Crystal & Space group & System & Theory & Remark & Result \\
\hline
BaSr4Ca & P4/mmm & (110) surface, 10.0 Å film & r²SCAN & doubtful: the cells may differ in a second way, such as a distortion that only some of them made, so their differences needn't come from the stated change & N(E) within ~0.2 eV of EF 1.434 states/eV per atom \\
CsCl-type AlIr & - & W replacing Ir (W_Ir), 1-in-16 replacement & r2SCAN+rVV10 & doubtful: a missing or small moment may come from starting with too little spin, or none & ΔE_sub 2.6 eV \\
MoTa5 & #65 & (010)-oriented surface, 20.8-Å-thick slab & r²SCAN & - & surface energy per unit area 2.7 J/m2 \\
CuMgSb & #36 & Bi replacing Sb (Bi_Sb), 1-in-8 replacement & r²SCAN & - & ΔE_sub 0.6 eV \\
2H-SnS2 & P-3m1 & sheet, 5 layers & r2SCAN+rVV10 & - & harmonic mean of the directional hole effective masses 2.693 mₑ \\
dihafnium sulfide (Hf2S) & #194 & Pd replacing Hf (Pd_Hf), 3.57% Pd substitution & r²SCAN & - & unit-cell edge length a 3.373 Å; lattice constant c 11.77 Å; ⟨d⟩ from the doped site to its 3 NNs 2.762 Å; lattice volume change on a per-atom basis -0.248 % \\
Ge2Te3 & #162 & - & r2SCAN+rVV10 & - & ΔHf 0.0 eV/atom \\
HfGa2CdO6 & #164 & (10-10)-oriented surface, 5.9-Å-thick slab & HSEsol & - & computed Eg 3.1 eV \\
FeHfBa2O6 & #225 & N replacing O (N_O), 1-in-18 replacement & PBEsol & - & ΔE_sub 3.9 eV \\
AlAg5 & #123 & neutral Al self-interstitial (Al_i), supercell size: 24 atoms & mBEEF & - & N(E) within ~0.4 eV of EF 0.235 states/eV per atom \\
Zn2CuPd & #123 & neutral vacancy on the Pd sublattice (V_Pd), relative to the pure elements, supercell of 32 atoms & r²SCAN & - & ΔEf 1.6 eV \\
ordered Al0.25Ga0.75SI & #8 & - & rVV10 & - & computed Eg 0.8 eV \\
AlCoMn2 & #216 & - & vdW-DF2 & doubtful: the moment doesn't fit the electron count, so bands are partly filled on this k-mesh & largest on-site spin moment 3.520 μB \\
BiYO4 & #13 & (001)-oriented surface, 8.2-Å-thick slab & HSE06 & - & computed lowest direct bandgap 2.890 eV \\
IrBa3O6 & #12 & (010)-oriented surface, 6.0-Å-thick slab & HISS & not the ground state & ionization potential (IP) 5.1 eV \\
Cu3Ni4 & #139 & - & r²SCAN & - & N(E) within ~0.2 eV of EF 0.920 states/eV per atom; degree of spin polarisation around EF -62.81 %; largest on-site spin moment 0.647 μB \\